DFT results

aqueous Si(SiH₃)₃-SiH₃ + H₃O⁺ reaction (acid hydrolysis of the Si–Si bond in a cluster model of silicon), dissociative reaction path, 1 M etchant, 3 added explicit waters by LC-ωPBE-D3(BJ)/SMD//B3LYP-D4 (remark: this method missed its lab check; probably too high, as the hydronium must stay beside the bond) => Gibbs energy of activation at 25 °C taken as the largest increase from the reactants or any preceding minimum 216.9 kJ mol⁻¹, decadic logarithm of the Eyring–Polanyi rate per bond in s⁻¹ at 25 °C with etchant at 1 mol dm⁻³ -25.2
acid hydrolysis of the Ge–O bond in GeF₃-OSiH₃ (a cluster model of SiGe oxide) with aqueous H₃O⁺, 3 additional explicit H₂O, etchant at 1 mol L⁻¹, associative reaction path by ωB97M-V/C-PCM//B3LYP-D4 (remark: this method missed its lab check) => Gibbs energy of activation at 25 °C taken as the largest increase from the reactants or any preceding minimum 56.0 kJ mol⁻¹, decadic logarithm of the Eyring–Polanyi rate per bond in s⁻¹ at 25 °C with etchant at 1 mol dm⁻³ 3.0
H₃PO₄ attack on a SiH₂(GeH₃)-OH cluster representing SiGe with Si–O bond rupture in aqueous medium, 3 extra explicit H2O, [etchant] = 1 M, direct route, no adduct by r2SCAN-D4/SMD//B3LYP-D4 (remark: this method missed its lab check) => Gibbs energy of activation at 25 °C taken as the largest increase from the reactants or any preceding minimum 60.5 kJ mol⁻¹, decadic logarithm of the Eyring–Polanyi rate per bond in s⁻¹ at 25 °C with etchant at 1 mol dm⁻³ 2.2
In(OH)₂(H₂O)–PH₂ + H2O (aqueous In–P cleavage, InP cluster model), 3 extra explicit H2O, pure water, hydrolysis reaction by PBE0-D3(BJ)/SMD//B3LYP-D4 (remark: this method missed its lab check; the metal has fewer neighbors than in many solids, so may react far more easily than its film; the metal may hold too few waters; ωB97M-V's barriers on metals are below measured ones) => Gibbs energy of activation at 25 °C taken as the largest increase from the reactants or any preceding minimum 78.0 kJ mol⁻¹, log10 of the reaction rate per bond in 1/s from the Eyring equation for pure water at 25 °C -0.9
breaking of the Si-N bond by HF₂⁻(aq) in SiN_x modeled as the cluster SiF₃-N(SiH₃)₂, 4 additional explicit water molecules, 1 M etchant, associative pathway, not the lowest path found by ωB97M-V/SMD//B3LYP-D4 (remark: this method missed its lab check; ωB97M-V's Si-N barriers are far below those from measured etch rates) => Gibbs energy of activation at 25 °C taken as the largest increase from the reactants or any preceding minimum 34.4 kJ mol⁻¹
Si–O bond cleavage in Si(OH)₂F-OSi(OH)₃ (a cluster model of SiO₂) by H₃PO₄ together with H₃O⁺ in aqueous solution, 1 M pre-complexed etchant, +3 explicit H2O, associative route by ωB97M-V/C-PCM//B3LYP-D4 (remark: this method missed its lab check) => Gibbs energy of activation at 25 °C taken as the largest increase from the reactants or any preceding minimum 74.7 kJ mol⁻¹, per-bond log10 TST rate (rate in s⁻¹) for 1 M preassociated etchant at T = 25 °C -0.3
aqueous cleavage of the Si-Si bond of SiH-Si at a corner of a ten-atom cage cut from silicon and capped with H, as on a (111) face (a cluster model of silicon) by F⁻ with NH4⁺, 1 M pre-complexed etchant, +3 explicit H2O, direct reaction, no adduct formed by ωB97M-V/C-PCM//B3LYP-D4 (remark: this method missed its lab check; rough, as its top isn't a saddle; B3LYP-D4 and ωB97M-V disagree, so the saddle may be misplaced) => Gibbs energy of activation at 25 °C taken as the largest increase from the reactants or any preceding minimum 111.8 kJ mol⁻¹, per-bond log10 TST rate (rate in s⁻¹) for 1 M preassociated etchant at T = 25 °C -6.8
the aqueous oxidation of the Si-As bond of SiH2(OH)-AsH2 (a cluster model of arsenic-doped silicon) by H2SO5, 3 further explicit waters, etchant at 1 mol/L, its parts already together, multistep oxidation by ωB97M-V/C-PCM//B3LYP-D4 (remark: this method missed its lab check; B3LYP-D4 and ωB97M-V disagree, so the saddle may be misplaced) => Gibbs energy of activation at 25 °C taken as the largest increase from the reactants or any preceding minimum 92.4 kJ mol⁻¹, per-bond log10 TST rate (rate in s⁻¹) for 1 M preassociated etchant at T = 25 °C -3.4